With r2SCAN+rVV10, we obtain for Bi₂O₂S [I4/mmm, tetragonal] an E_form of -1.11 eV atom⁻¹.
With DFT-r2SCAN, we obtain for Mg₂Sn₃O₈ [P6₃mc, hexagonal] an E_form of -2.15 eV atom⁻¹.
With DFT-r2SCAN, we obtain for Mg₃Be₄P₄H₂ [R-3m, rhombohedral] an E_form of -0.47 eV atom⁻¹.
Calculations on CuNbMo2Se6 [P63/mcm] with r2SCAN+rVV10 yield an E_form of -0.72 eV atom⁻¹.
Calculations on Li₂TiN₂ [P-3m1, trigonal] with DFT-r2SCAN yield an E_form of -1.23 eV atom⁻¹.
With r2SCAN+rVV10, we obtain for FrScO₂ [P4/nmm, tetragonal] an E_form of -2.91 eV atom⁻¹.
With DFT-r2SCAN, we obtain for BeSi₂C₂ [P3m1, trigonal] an E_form of 0.04 eV atom⁻¹.
Calculations on CoNb4Te4 [I4/m] with DFT (LDA) yield an E_form of -0.31 eV atom⁻¹.
With DFT-r2SCAN, we obtain for La₂UO₃Te₂ [P4/nmm, tetragonal] an E_form of -2.96 eV atom⁻¹.
Calculations on NaCa₃GeSe₃ [P-42m, tetragonal] with DFT-r2SCAN yield an E_form of -1.74 eV atom⁻¹.
Calculations on K₇AsS₂ [Pnma, orthorhombic] with HSE06+D3 yield an E_form of -0.93 eV atom⁻¹.
With r2SCAN0, we obtain for Mg16ThSi7O32 [I-42m] an E_form of -3.11 eV atom⁻¹.
With DFT-r2SCAN, we obtain for LiIrPd3CdZn2 [Cmme] an E_form of -0.39 eV atom⁻¹.
Calculations on RbYTe₂ [R-3m, rhombohedral] with r2SCAN+rVV10 yield an E_form of -1.66 eV atom⁻¹.
Calculations on Zr₅Ge₃O₁₆ [C2, monoclinic] with DFT-r2SCAN yield an E_form of -3.02 eV atom⁻¹.
With DFT-r2SCAN, we obtain for Pd₂Sc₂O₇ [Fd-3m, cubic] an E_form of -2.06 eV atom⁻¹.
Calculations on NaSrMoReO₈ [I-4, tetragonal] with DFT-HSE06 yield an E_form of -2.16 eV atom⁻¹.
Calculations on BiAlF₆ [R-3, rhombohedral] with DFT-r2SCAN yield an E_form of -3.19 eV atom⁻¹.
Calculations on Ba₃₁YO₃₁N [P4mm, tetragonal] with r2SCAN0 yield an E_form of -2.71 eV atom⁻¹.
Calculations on KYCdSeS₂ [R3m, rhombohedral] with r2SCAN+rVV10 yield an E_form of -1.69 eV atom⁻¹.
With PBE0, we obtain for BaCaSiO4 [P212121] an E_form of -3.13 eV atom⁻¹.
Calculations on AgTaO3 [Pnma] with DFT-PBEsol yield an E_form of -2.02 eV atom⁻¹.
With r2SCAN+U+rVV10, we obtain for Ni(N₂)(NO₃)₂ [Pc, monoclinic] an E_form of -0.45 eV atom⁻¹.
With DFT-r2SCAN, we obtain for P2O5 [Fdd2] an E_form of -2.11 eV atom⁻¹. Experimentally, P2O5 (Fdd2) has a formation enthalpy of -3096 kJ/mol for P4O10 (orthorhombic, 298 K).
Calculations on Na₂Ti₄O₉ [P-3c1, trigonal] with DFT-PBEsol yield an E_form of -2.88 eV atom⁻¹.
Calculations on La12MgSi5 [Immm] with DFT-r2SCAN yield an E_form of -0.47 eV atom⁻¹.
Calculations on RbTi5O8 [C2/m] with DFT-r2SCAN yield an E_form of -2.99 eV atom⁻¹.
Calculations on ordered Ga₀.₅Al₁.₅O₃ [Pc, monoclinic] with DFT-HSE06 yield an E_form of -2.84 eV atom⁻¹.
Calculations on Sr₂Cu₂ThS₅ [C2/m, monoclinic] with DFT-r2SCAN yield an E_form of -1.77 eV atom⁻¹.
Calculations on ordered Rb₀.₅K₀.₅HgF₃ [Pmc2₁, orthorhombic] with r2SCAN+rVV10 yield an E_form of -2.20 eV atom⁻¹.
With r2SCAN+rVV10, we obtain for TlAlW₂O₈ [P-3m1, trigonal] an E_form of -2.36 eV atom⁻¹.
Calculations on CuB₂O₄ [P2₁/c, monoclinic] with DFT-r2SCAN yield an E_form of -1.96 eV atom⁻¹.